Calculated properties

HSE06, on the structure from r2SCAN+U, of the electrons alone, at long wavelengths run on NiMg3O4 (Pm-3m) finished: refractive index in HSE06 = 1.882, birefringence in HSE06 = 0.000
HSE06, on the structure from r2SCAN+rVV10, of the electrons alone, at long wavelengths run on ZnPb2O2Cl2 (C2/m) finished: refractive index in HSE06 = 2.128, birefringence in HSE06 = 0.085